Computed values

Ag incorporated on the B sublattice in TiB2 (titanium diboride) [P6/mmm, No. 191] (chemical-potential range limited by precipitation of the pure elements or by vacancies forming spontaneously, without other compounds as competing phases) was studied in RPBE on r2SCAN geometries (remark: not checked against measurements; may not be converged with the cell's size), where its defect formation energy of dissolved Ag, Ti-rich chemical potentials, bulk Ag reference equals 5.70 eV and its defect formation energy of dissolved Ag, B-rich chemical potentials, bulk Ag reference equals 7.26 eV.
An interstitial H atom in Ni2Si (dinickel silicide) [Pnma, No. 62] (minimum-energy configuration, H uptake from H2 gas) was studied in RPBE on rescaled r2SCAN geometries (remark: not checked against measurements), where its solution energy without ZPE correction equals 1.08 eV and its dissolution energy with r2SCAN zero-point correction equals 1.09 eV.
an interstitial Co impurity in hydrogenated silicon carbonitride dielectric (amorphous SiCN:H, [H] = 39 at.%) (in charge state -1, E_F = (E_VBM + E_CBM)/2, averaged over the most favourable site per cell) was studied in HSE06 on r2SCAN geometries (remark: not checked against measurements; the glass is a bond-switching model; this method may prefer other sites), where its solution energy (atomic Co reference) equals -0.74 eV.
Within rev-vdW-DF2 on r2SCAN+rVV10 geometries, one NO molecule in hydrogenated amorphous Si network (H12Si108) in which 10% of the atoms are H (lowest-energy site in one cell, centered 2.53 Å from the nearest atom of the pristine glass, shortest contact N–Si 2.02 Å) (remark: not checked against measurements; a learned potential made the glass; the search can miss sites where the gas takes an electron or reacts; for the intact gas, which may also react with the glass; the gas is partly an ion, which semilocal DFT favours) is found to have a solution energy E_sol (gas-phase reference, negative = bound) of -0.43 eV.
One Ar atom in hydrogenated amorphous silicon carbonitride (SiCN:H) with 21% H (modelled as Si46N32C26H28) (at one cell's lowest site, centred 2.35 Å from the nearest atom of the undisturbed glass, closest contact Ar to H 2.39 Å) was studied in r2SCAN on r2SCAN+rVV10 geometries (remark: not checked against measurements; the glass is a bond-switching model), where its solution energy E_sol (gas-phase reference, negative = bound) equals -0.01 eV.
Within PBEsol on r2SCAN geometries, Ru on Ta's site in TaC [Fm-3m] (rich limits set by the pure elements or spontaneous vacancies, ignoring other compounds) (remark: not checked against measurements) is found to have a defect formation energy of dissolved Ru, Ta-rich chemical potentials, bulk Ru reference of 2.36 eV and a defect formation energy of dissolved Ru, C-rich chemical potentials, bulk Ru reference of 1.93 eV.
One HCl molecule in densified amorphous SiO2 (at one cell's lowest site, centred 3.01 Å from the nearest atom of the undisturbed glass, closest contact H to O 2.04 Å) was studied in PBE0-D3(BJ) on r2SCAN+rVV10 geometries (remark: not checked against measurements; the glass is a bond-switching model; for the intact gas, which may also react with the glass), where its solution energy E_sol (gas-phase reference, negative = bound) equals -0.24 eV.
Mo incorporated on the Ru sublattice in RuAl (ruthenium aluminide) [Pm-3m, No. 221] (chemical-potential range limited by precipitation of the pure elements or by vacancies forming spontaneously, without other compounds as competing phases) was studied in RPBE on r2SCAN geometries (remark: not checked against measurements), where its defect formation energy of dissolved Mo, Ru-rich chemical potentials, bulk Mo reference equals 1.15 eV and its defect formation energy of dissolved Mo, Al-rich chemical potentials, bulk Mo reference equals -0.12 eV.
Within r²SCAN, an extra Mo atom in amorphous Si4O5N2 (charge +1, Fermi level at mid-gap, mean over cells' lowest sites) (remark: not checked against measurements; a learned potential made the glass) is found to have an insertion energy relative to bulk Mo of 3.54 eV and a solution energy (atomic Mo reference) of -2.07 eV.
One O atom captured by the Al monovacancy in Ni2Al3 [P-3m1, No. 164] (the lowest of the inequivalent Al sites, O next to 3 Al, one Ni atom moved from its own site to a site of Al, including the vacancy's formation, O taken from O2 gas, removed Al referred to the pure element) was studied in r2SCAN+rVV10 on rescaled r2SCAN geometries (remark: not checked against measurements), where its solution energy without ZPE correction equals -0.19 eV and its dissolution energy with r2SCAN zero-point correction equals -0.16 eV.
an extra Cu atom in OSG (SiCOH) with a methyl group on every Si (defect charge 0, energetically preferred site of each cell, arithmetic mean over cells) was studied in r2SCAN+rVV10 on r2SCAN geometries (remark: not checked against measurements; the glass is a bond-switching model), where its insertion energy relative to bulk Cu equals 3.34 eV and its solution energy (atomic Cu reference) equals -0.79 eV.
An interstitial Ru atom in NiSi (nickel monosilicide) [Pnma, No. 62] was studied in RPBE on r2SCAN geometries (remark: not checked against measurements; it pushes an atom of Ni off its site), where its E_sol(Ru) vs. bulk Ru equals 0.48 eV.
One Xe atom in amorphous silicon oxycarbide with 9% C and no H (modelled as Si42C10O64) (at one cell's lowest site, centred 3.46 Å from the nearest atom of the undisturbed glass, closest contact Xe to O 3.49 Å) was studied in PBE0-D3(BJ) on r2SCAN+rVV10 geometries (remark: not checked against measurements; the glass is a bond-switching model), where its solution energy E_sol (gas-phase reference, negative = bound) equals -0.47 eV.
W incorporated on the Si sublattice in Ti5Si3 (pentatitanium trisilicide) [P6_3/mcm, No. 193] was studied in r²SCAN (remark: not checked against measurements), where its heat of solution of tungsten (references: bulk W and bulk Si) equals 3.50 eV.
Within HSE06 on r2SCAN geometries, an excess Na atom in non-crystalline TeO2 (in charge state +1, E_F = (E_VBM + E_CBM)/2, averaged over the most favourable site per cell) (remark: not checked against measurements; a learned potential made the glass) is found to have a solution energy (atomic Na reference) of -3.34 eV.
an extra Sb atom in organosilicate glass (SiCOH) with two methyl groups to three Si (charge +2, Fermi level at mid-gap, mean over cells' lowest sites) was studied in r2SCAN+rVV10 on r2SCAN geometries (remark: not checked against measurements; the glass is a bond-switching model), where its insertion energy relative to bulk Sb equals 5.39 eV and its solution energy (atomic Sb reference) equals 2.60 eV.